{"formula": "GaP (gallium phosphide)", "sg": "R-3m, #166", "case": "neutral V_Ga center, Ga-rich environment, 28 atoms per supercell", "xc": "MACE-MPA-0 (machine-learned potential)", "formation energy [eV]": 2.3}
{"formula": "Ba1 Cu2 Se2", "sg": "I4/mmm, #139", "case": "neutral V_Se center, 25-atom cell, μi = μi(pure element)", "xc": "optB88-vdW", "formation energy [eV]": 2.2}
{"formula": "Ge3 Sn1 Te4", "sg": "Cm, #8", "case": "neutral Ge_i center, 24-atom cell, μi = μi(pure element)", "xc": "PBE", "formation energy [eV]": 2.1}
{"formula": "ScInN2", "sg": "R-3m", "case": "neutral Sc-on-In antisite, 28-atom cell, from the pure elements", "xc": "PET-MAD-S 1.6 (machine-learned potential)", "formation energy [eV]": -4.6}
{"formula": "BaSb2O6 (barium antimonate)", "sg": "P-31m, #162", "case": "neutral Sb_i center, 27-atom cell, μi = μi(pure element)", "xc": "PBEsol", "formation energy [eV]": 4.4}
{"formula": "As4 Mg4 Rb1 Sc1", "sg": "P2/m, #10", "case": "neutral V_Mg center (7-fold site), 30-atom cell, μi = μi(pure element)", "xc": "PBE", "remark": "doubtful: it includes the strain energy of another functional's geometry", "formation energy [eV]": 2.7}
{"formula": "Ag3 In1", "sg": "Cmmm, #65", "case": "neutral Ag_In center, (110) biaxial strain ε = +0.5%, 32-atom cell, In-rich limit", "xc": "PBEsol", "formation energy [eV]": 0.2}
{"formula": "K2PtC2", "sg": "P-3m1", "case": "neutral Pt vacancy, 30-atom cell, from the pure elements", "xc": "SCAN", "remark": "doubtful: it includes the strain energy of another functional's geometry", "formation energy [eV]": 2.2}
{"formula": "C1 Ge3 Si3 Sn1", "sg": "R3m, #160", "case": "neutral Cu_i center, 32-atom cell, μi = μi(pure element)", "xc": "vdW-DF-cx", "remark": "doubtful: it includes the strain energy of another functional's geometry", "formation energy [eV]": 0.2}
{"formula": "monoclinic ZrO2", "sg": "P21/c", "case": "neutral O vacancy (3-fold site), 24-atom cell, O-rich", "xc": "r²SCAN+D3(BJ)-ATM", "formation energy [eV]": 6.6}
{"formula": "S4 V1 W1", "sg": "P-6m2, #187", "case": "neutral Vac_S center (next to 3 W), 24-atom cell, μi = μi(pure element)", "xc": "LDA", "remark": "doubtful: it includes the strain energy of another functional's geometry", "formation energy [eV]": 3.7}
{"formula": "Ge4 N8 Si1 Sn1", "sg": "C2/m, #12", "case": "neutral Sn_Ge center (4-fold site), 28-atom cell, μi = μi(pure element)", "xc": "r2SCAN", "formation energy [eV]": 0.7}